{"formula": "CoMo2", "sg": "I4/mcm, #140", "xc": "DFT-PBEsol", "lowest zone-center optical phonon frequency (negative if imaginary) [cm⁻¹]": 109.4}
{"formula": "ZnPb3S3Se", "sg": "R3m, #160", "xc": "PET-OMAD-S (machine-learned potential)", "lowest zone-center optical phonon frequency (negative if imaginary) [cm⁻¹]": 40.24}
{"formula": "SnZnIn2Se4", "sg": "I-42m, #121", "xc": "SevenNet-0 (machine-learned potential)", "lowest zone-center optical phonon frequency (negative if imaginary) [cm⁻¹]": -35.63}
{"formula": "K2GeI6", "sg": "I4/m, #87", "xc": "SevenNet-l3i5 (machine-learned potential)", "lowest zone-center optical phonon frequency (negative if imaginary) [cm⁻¹]": 15.69}
{"formula": "Ni5Pd2Co5", "sg": "C2/m, #12", "xc": "EAM (force field)", "lowest zone-center optical phonon frequency (negative if imaginary) [cm⁻¹]": 121.9}
{"formula": "Ge4SO7", "sg": "R3, #146", "xc": "MACE-MPA-0 (machine-learned potential)", "lowest zone-center optical phonon frequency (negative if imaginary) [cm⁻¹]": 51.69}
{"formula": "C9H5N", "sg": "P-1, #2", "xc": "r²SCAN+D3(BJ)", "lowest zone-center optical phonon frequency (negative if imaginary) [cm⁻¹]": 25.74}
{"formula": "Al2InYO6", "sg": "Cm, #8", "xc": "DFT-PBEsol", "lowest zone-center optical phonon frequency (negative if imaginary) [cm⁻¹]": 57.00, "ε_∞ (isotropic average)": 4.064, "polarization-averaged long-wavelength refractive index": 2.016}
{"formula": "Ag3Ti5", "sg": "P4/mmm, #123", "xc": "DFT-r2SCAN", "lowest zone-center optical phonon frequency (negative if imaginary) [cm⁻¹]": 63.52}
{"formula": "HfSiO4", "sg": "F-43m", "case": "+2.4% uniaxial strain along [110]", "xc": "DFT-PBEsol", "lowest zone-center optical phonon frequency (negative if imaginary) [cm⁻¹]": 48.18, "ε_∞ (isotropic average)": 2.259, "polarization-averaged long-wavelength refractive index": 1.503, "measured": "unstrained HfSiO4 (phase not stated): electronic permittivity = 3.8"}
{"formula": "CS2", "sg": "P42/mnm", "xc": "HSE06+D3", "lowest zone-center optical phonon frequency (negative if imaginary) [cm⁻¹]": 37.10}
{"formula": "CuNiCoW", "sg": "Pmmm, #47", "xc": "DFT-PBEsol", "lowest zone-center optical phonon frequency (negative if imaginary) [cm⁻¹]": 119.1}
{"formula": "C4H12CuN2O6", "sg": "C2/c", "xc": "r²SCAN+D3(BJ)", "lowest zone-center optical phonon frequency (negative if imaginary) [cm⁻¹]": 48.22}
{"formula": "BiCaBa", "sg": "P4/nmm, #129", "xc": "DFT-r2SCAN", "lowest zone-center optical phonon frequency (negative if imaginary) [cm⁻¹]": 36.66}
{"formula": "GaY3Mg2", "sg": "P-3m1, #164", "xc": "DFT-PBEsol", "lowest zone-center optical phonon frequency (negative if imaginary) [cm⁻¹]": 76.92}
{"formula": "InPd6La2", "sg": "P-3m1, #164", "xc": "DFT-HSE06", "lowest zone-center optical phonon frequency (negative if imaginary) [cm⁻¹]": 74.18}
{"formula": "GaCoMg", "sg": "P4/nmm, #129", "xc": "DFT-HSE06", "lowest zone-center optical phonon frequency (negative if imaginary) [cm⁻¹]": 142.9}
{"formula": "Au2SrO2", "sg": "I4_1/amd, #141", "xc": "MACE-MPA-0 (machine-learned potential)", "lowest zone-center optical phonon frequency (negative if imaginary) [cm⁻¹]": 22.25}
{"formula": "Na2ZrSO6", "sg": "R-3", "xc": "MACE-MPA-0 (machine-learned potential)", "lowest zone-center optical phonon frequency (negative if imaginary) [cm⁻¹]": 50.94}
{"formula": "Ga2Au2ZrMg2", "sg": "R-3m, #166", "xc": "PET-MAD-S 1.6 (machine-learned potential)", "lowest zone-center optical phonon frequency (negative if imaginary) [cm⁻¹]": 72.76}
{"formula": "half-Heusler SnPtMg", "xc": "rVV10", "lowest zone-center optical phonon frequency (negative if imaginary) [cm⁻¹]": 132.3}
{"formula": "CsH3Cu2S2O10", "sg": "C2/m, #12", "xc": "SevenNet-0 (machine-learned potential)", "lowest zone-center optical phonon frequency (negative if imaginary) [cm⁻¹]": -111.9}
{"formula": "Ag4Hg", "sg": "Immm, #71", "xc": "SevenNet-l3i5 (machine-learned potential)", "lowest zone-center optical phonon frequency (negative if imaginary) [cm⁻¹]": 34.65}
{"formula": "BiNaK2", "sg": "P6_3/mmc, #194", "xc": "BEEF-vdW", "lowest zone-center optical phonon frequency (negative if imaginary) [cm⁻¹]": 36.16}